Calculated properties

1. (010) beta-RbCO₂ surface, film 22.6 angstroms in thickness: r2SCAN+D3(BJ) workfunction 3.92 eV
2. Sc₄BBrCl₄ [C2/m, No. 12], neutral B self-interstitial, relative to the pure elements, supercell of 30 atoms: PET-OMAD-S (machine-learned potential) defect formation enthalpy ΔH_f 0.96 eV
3. W₂MoCrN₄ [P6̄2m, No. 189]: DFT (PBEsol) (remark: doubtful) maximum site-projected spin moment 0.195 Bohr magnetons
4. Ta₃Nb₃Pt₂ [R32, No. 155]: DFT (PBEsol) computed band gap E_g 0.00 eV